Simulation summary

1. CoSi2, (111)-oriented slab, ca. 9 Å thick, outermost silicon exchanged for tungsten: GGA-PBEsol density of states within about 0.2 eV of the Fermi level 0.462 states/eV per atom, spin polarisation near the Fermi level 51.61 %, largest spin moment on one atom 0.360 μB
2. CoSe (space group No. 129), two-dimensional (2D) nanosheet, 1-layer-thick film: DFT-LDA work function 4.05 eV